formula, symmetry, system, theory, remark, result
Ti2WRh, P4/mmm, "(110) surface, 6.6 Å film", LDA, -, density of states within about 0.2 eV of the Fermi energy 1.255 states/eV per atom
NiAs-type TiSe, P63/mmc, -, PBEsol, -, density of states within about 0.2 eV of the Fermi energy 0.578 states/eV per atom; mean Fermi speed 2.679 10⁵ m/s
rhombohedral TaSSe, "R3m, no. 160", "free-standing 2D crystal, 1 layer", r2SCAN+D3(BJ), -, density of states within about 0.2 eV of the Fermi energy 0.787 states/eV per atom
orthorhombic Rh2B (001), "Pnnm, no. 58", 6.3 Å film, PBEsol, -, density of states within about 0.2 eV of the Fermi energy 1.014 states/eV per atom
rhombohedral NbV2C2 (11-20), "R-3m, no. 166", 6.0 Å film, LDA, -, density of states within about 0.2 eV of the Fermi energy 0.822 states/eV per atom
Lu2Cu2In, P4/mbm, -, WC, -, density of states within about 0.2 eV of the Fermi energy 0.713 states/eV per atom
Nb3W4Mo4, -, "(100) film, about 14 Å thick (on the ordered crystal's own axes)", HSE06, -, density of states within about 0.2 eV of the Fermi energy 0.433 states/eV per atom
monoclinic PdAuAg (100), "C2, no. 5", 4.6 Å film, r2SCAN, -, density of states within about 0.2 eV of the Fermi energy 0.396 states/eV per atom
PtIn2, I4/mcm, "(101) surface, 4.2 Å film", HSE06, -, density of states within about 0.2 eV of the Fermi energy 0.545 states/eV per atom
Ti5Te4, I4/m, "(101) surface, 6.9 Å film", LDA, -, density of states within about 0.2 eV of the Fermi energy 1.131 states/eV per atom
hexagonal La2RhAs2, "P6_3/mmc, no. 194", -, PBEsol, -, density of states within about 0.2 eV of the Fermi energy 0.694 states/eV per atom
Y3RuAl3Sn2, P-62m, "(10-10) surface, 18.6 Å film", HSE03, -, density of states within about 0.2 eV of the Fermi energy 0.321 states/eV per atom
monoclinic Pd4CuIn, "C2/m, no. 12", -, PBEsol, -, density of states within about 0.2 eV of the Fermi energy 0.442 states/eV per atom; G_VRH 48.64 GPa; E_VRH 133.6 GPa; Poisson's ratio (Hill) 0.373; vL (polycrystal) 4.617 km/s; transverse elastic wave velocity in the polycrystal 2.076 km/s
ThSb, -, "(110) film, about 11 Å thick, with Gd for the outermost Th", r2SCAN, -, density of states within about 0.2 eV of the Fermi energy 0.475 states/eV per atom; degree of spin polarisation around EF 37.48 %; largest on-site spin moment 7.266 μB
monoclinic GeSbTe3, "P2_1/m, no. 11", "free-standing 2D crystal, 2 layers", r2SCAN, doubtful, density of states within about 0.2 eV of the Fermi energy 0.513 states/eV per atom
tetragonal Ti3NbFe2 (110), "P4/mmm, no. 123", 6.2 Å film, MGGAC, -, density of states within about 0.2 eV of the Fermi energy 0.752 states/eV per atom